PET-OMat-S (machine-learned potential) gives Y8AsP3Sb4 in I4/mmm a lowest q = 0 optical phonon frequency ν_opt (minus sign if imaginary) of 62.10 cm-1.
HSE gives CoBa₄ in Pm3̄m a lowest q = 0 optical phonon frequency ν_opt (minus sign if imaginary) of 36.15 cm-1.
CHGNet 0.3.0+D3(BJ) (machine-learned potential) gives C₆H₁₀N₂O₄ in Ibam (under an applied pressure of 1.5 GPa) a lowest q = 0 optical phonon frequency ν_opt (minus sign if imaginary) of 46.84 cm-1.
MACE-MPA-0 (machine-learned potential) predicts that Ni2Cu4Al7Sn in Pm has a lowest q = 0 optical phonon frequency ν_opt (minus sign if imaginary) of 53.51 cm-1.
DFT-LDA gives BaCsP in F4̄3m a lowest q = 0 optical phonon frequency ν_opt (minus sign if imaginary) of 69.15 cm-1.
GGA-PBEsol gives double perovskite PtZnLa₂O₆ a lowest q = 0 optical phonon frequency ν_opt (minus sign if imaginary) of 73.32 cm-1.
MACE-MPA-0 (machine-learned potential) gives SnSrSe₂ in Pmc2₁ a lowest q = 0 optical phonon frequency ν_opt (minus sign if imaginary) of 27.03 cm-1.
SevenNet-l3i5 (machine-learned potential) predicts that Co₃Hf in Pm3̄m has a lowest q = 0 optical phonon frequency ν_opt (minus sign if imaginary) of 80.12 cm-1.
PET-OMat-S (machine-learned potential) gives Sn₂Si₄C₅Ge in Pmm2 a lowest q = 0 optical phonon frequency ν_opt (minus sign if imaginary) of 92.52 cm-1.
PET-OMAD-S+D3(BJ) (machine-learned potential) gives As2S2Se in R3m a lowest q = 0 optical phonon frequency ν_opt (minus sign if imaginary) of 67.62 cm-1.
PET-OMat-S (machine-learned potential) predicts that Sc₄PTe₄ in I4/m has a lowest q = 0 optical phonon frequency ν_opt (minus sign if imaginary) of 67.63 cm-1.
MACE-MPA-0 (machine-learned potential) gives In₂B₃NSb₄ in R3m a lowest q = 0 optical phonon frequency ν_opt (minus sign if imaginary) of -263.5 cm-1.
PET-OMat-S (machine-learned potential) predicts that HfPd2In in P4/mmm has a lowest q = 0 optical phonon frequency ν_opt (minus sign if imaginary) of 79.76 cm-1.
HSE gives GaRu₂Sc₃ in P4/mmm a lowest q = 0 optical phonon frequency ν_opt (minus sign if imaginary) of 107.4 cm-1.
GGA-PBEsol gives AuIrMo in P2₁/m a lowest q = 0 optical phonon frequency ν_opt (minus sign if imaginary) of 80.45 cm-1.
r²SCAN gives Cu₃Ti₅ in P4/mmm a lowest q = 0 optical phonon frequency ν_opt (minus sign if imaginary) of 84.21 cm-1.
PET-OMat-S+D3(BJ) (machine-learned potential) gives IrTeBr in C2/m a lowest q = 0 optical phonon frequency ν_opt (minus sign if imaginary) of 73.49 cm-1.
rigid-ion Morse (force field) gives ZrAl₂BaO₆ in P2₁/c a lowest q = 0 optical phonon frequency ν_opt (minus sign if imaginary) of 30.61 cm-1.
GGA-PBEsol gives Ni₃Sr₄As in Pmm2 a lowest q = 0 optical phonon frequency ν_opt (minus sign if imaginary) of 43.28 cm-1.
GGA-PBEsol predicts that ZnY2SiN4 in I-42m has a lowest q = 0 optical phonon frequency ν_opt (minus sign if imaginary) of 139.6 cm-1.
PET-OMat-S (machine-learned potential) predicts that manganese ditelluride in Pnnm has a lowest q = 0 optical phonon frequency ν_opt (minus sign if imaginary) of 96.11 cm-1.
GGA-PBEsol predicts that InZn₂As₂ in I4/mmm has a lowest q = 0 optical phonon frequency ν_opt (minus sign if imaginary) of 28.30 cm-1.
MACE-MPA-0 (machine-learned potential) predicts that SnPbSe₃ in P4/mbm has a lowest q = 0 optical phonon frequency ν_opt (minus sign if imaginary) of -79.00 cm-1.
MACE-MPA-0 (machine-learned potential) predicts that AlPt₆Cr in P4/mmm has a lowest q = 0 optical phonon frequency ν_opt (minus sign if imaginary) of 72.94 cm-1.